DFT results

Within BLYP, a (112̄0) slab of In₂Ga₂AlSb₅ [R3m] (4.5 Å slab) is found to have a VBM depth below vacuum of 4.5 eV.
Bi₄Sb₄Se₆TeS₅ [Pm] was studied in PET-MAD-S 1.6+D3(BJ) (machine-learned potential), where its bulk modulus equals 36 GPa.
A neutral Al-on-As antisite defect (next to 4 Al) in ordered Ga₀.₂₅Al₀.₇₅As [Amm2] (32-atom simulation cell) was studied in PBEsol (remark: doubtful: the moment doesn't fit the electron count, so bands are partly filled on this k-mesh), where its cell spin magnetic moment equals 1.284 μ_B and its largest atomic spin magnetic moment equals 0.116 μ_B.
Ta on the Ti site in rutile titanium(IV) oxide [P4₂/mnm] (biaxial ε∥ = -1% on (001), 6.25% Ta) was studied in PBEsol, where its unit-cell parameter a equals 4.548 Å, its cell length c equals 2.972 Å, its mean dopant-site bond length (CN = 6) equals 1.969 Å and its ΔV_atom/V_atom equals 0.474 %.
When BaO (Fm-3m) is measured, the electron affinity is 1.3 eV. Within r2SCAN+D3(BJ), a (110) slab of B1 baria (11.7 Å slab) is found to have an electron affinity χ of 0.7 eV.
The (10-10) surface of CoCu [P63/mmc] (8.6 Å film) was studied in MEAM (force field), where its specific surface energy equals 1.6 J m⁻².
Within PBEsol, the (110) surface of CoAg2Cu [P4mm] (7.7 Å film) is found to have a density of electronic states g(E) within roughly 0.2 eV on either side of the Fermi level of 0.766 states/eV per atom, a spin polarization ratio near the Fermi energy of -63.86 % and a largest atomic spin magnetic moment of 1.808 μ_B.
The (001) surface of ZnP2O6 [C2/c] (9.5 Å film) was studied in PW91 (remark: doubtful: it includes the strain energy of another functional's geometry), where its specific surface energy equals 1.1 J m⁻².